Calculated properties

| Formula | Symmetry | Case | Method | Result |
|---|---|---|---|---|
| ordered W0.25Mo0.75STe | Pm, no. 6 | neutral vacancy on the S sublattice (site 1 of 4), 24-atom supercell | rev-vdW-DF2 | average displacement of first-nearest-neighbor atoms away from the defect site -0.056 Å; max. displacement of host atoms 0.130 Å |
| rutile hafnia | P42/mnm, no. 136 | (001) surface plane, 9.6 Å thin film | PBEsol | mean NN distance 1.967 Å; slab thickness d between the centres of the outermost atoms 8.105 Å; closest atom–atom distance 1.924 Å |
| hexagonal-diamond germanium | - | neutral F at an interstitial site, 48-atom supercell | PBEsol | max. displacement of host atoms 0.025 Å |
| ordered Hf0.5Zr0.5O2 | P21/m, no. 11 | (010) surface plane, 7.2 Å thin film | PBE | γ_surf 0.92 J/m^2 |